First-principles data

(110) tetragonal InRu<sub>2</sub>Y<sub>3</sub> surface (space group P4/mmm, no. 123), 9.7-Å-thick slab by HSE06 → density of states within about 0.2 eV of the Fermi level 0.591 states/eV per atom